PBEsol predicts that Si: silicon with 1 C and 3 O added, and 1 Si removed, structure 8a5038 has an energy from the start of -0.36 eV.